DFT results

At the rev-vdW-DF2 level, the SiH₃OC(CH₃)(CHC(CH₃)(O)) adsorbate on Co(0001) (remark: a lower, chelated state may have been missed; some starts fell apart, so it may be short-lived) shows a shortest O–Co bond length between adsorbate and surface of 2.11 Å, a longest C-C bond length in the adsorbate of 1.49 Å, a largest C-O bond length inside the adsorbate of 1.35 Å, an internal O-Si bond length of the adsorbate of 1.69 Å and a largest Si-H bond length inside the adsorbate of 1.49 Å.